Calculated properties

Calculations on an O atom (bonded to 1 Ga and 2 Zn; 3.13 Å from the defect) at an O vacancy (charge +2; the missing O was bonded to 1 Ga and 2 Zn; nearest metals Zn at 1.7 Å, Ga at 2.6 Å, Zn at 3.1 Å, Zn at 3.2 Å and Ga at 3.3 Å) in amorphous Ga-Zn-O with Ga:Zn = 1:2 with LAK on r²SCAN geometries (remark: such values missed their lab check; a learned potential made the glass) yield a ¹⁷O QCC (C_Q) of 4.48 MHz.

With r²SCAN, we obtain for an O atom (neighbours Zn at 1.89 Å (which has 4 O), In at 2.02 Å (4 O), In at 2.11 Å (5 O); 3.56 Å from the defect) at an O vacancy holding one H (charge +1; as H on metal; the missing O was bonded to 1 In, 2 Ga and 1 Zn; nearest metals Ga at 1.8 Å, In at 2.0 Å, Ga at 2.6 Å, Zn at 3.1 Å and Ga at 3.2 Å) in In-Ga-Zn oxide (amorphous, 3:2:1 metal atomic ratio) (remark: such values missed their lab check; a learned potential made the glass) a ¹⁷O QCC (C_Q) of 4.31 MHz and an EFG asymmetry parameter η of 0.68.